crystal  case  method  remark  infrared intensity (per cell, field normal to the surface) [km/mol]
clean Si(001)-(2×1) surface  band of the Si-H stretch of SiH bonded to three Si (one mode per cell) at the reacting site after the step SnH4(g) → SnH3* + H* (at the two atoms of one dimer (bare Si and bare Si)), simulation cell of 2.4 nm²  r²SCAN+rVV10  not checked against measurements; this method's intensities are noisy on Si and Ge, and weak ones by twofold or more; the product may have lower forms  11